Simulation summary

LiRuO₃ (001) (#62), 10.0 Å film | HSE06 (remark: doubtful: it includes the strain energy of another functional's geometry) | surface energy: 0.4 J/m2
VWSn (110) (#139), 4.5 Å film | HISS (remark: doubtful: it includes the strain energy of another functional's geometry) | surface energy: 1.7 J/m2